We ran r2SCAN+rVV10 on Si0.5Ge0.5(100)-(2×1) with one H per dimer atom, after Br substitution of 6.5 H per nm² (A = 1.23 nm² per surface cell) (remark: from a provisional projection; one random arrangement of the alloy) and found that its mean ICOHP prior to modification of the retained back-bonds to Ge and Si neighbours, for surface Si later bound to 1 newly introduced Br is -5.32 eV and its mean back-bond ICOHP after the modification step for surface silicon bearing 1 added Br (intact bonds to germanium and silicon only) is -5.25 eV.